DFT results

formula, system, functional, remark, result
cadmium-doped InAlP₂ (P-4m2) with [Cd_In] = 1.4×10²¹ cm⁻³ (12.5% of that sublattice), "ordered alloy, neutral dopants in a periodic supercell, undoped r2SCAN lattice parameters, without SOC", HSE06 on r2SCAN geometries, not checked against measurements, "undoped-host energy of the Γ–Z conduction valley 0.21 of the way from Γ toward Z, measured from the CBM 0.135 eV; doped-minus-undoped energy of the conduction valley at 0.21 of the way from Γ to Z relative to the conduction band edge 0.005 eV; separation of the R conduction valley above the conduction band edge in the pristine host 0.323 eV; change on doping of the conduction-band valley energy at R relative to E_C 0.022 eV"
tin-doped InAlP₂ (P-4m2) with [Sn_In] = 1.4×10²¹ cm⁻³ (12.5% of that sublattice), "ordered alloy, neutral dopants in a periodic supercell, undoped r2SCAN lattice parameters, without SOC", r²SCAN, not checked against measurements, "undoped-host energy of the Γ–Z conduction valley 0.21 of the way from Γ toward Z, measured from the CBM 0.133 eV; doped-minus-undoped energy of the conduction valley at 0.21 of the way from Γ to Z relative to the conduction band edge -0.015 eV; separation of the R conduction valley above the conduction band edge in the pristine host 0.264 eV"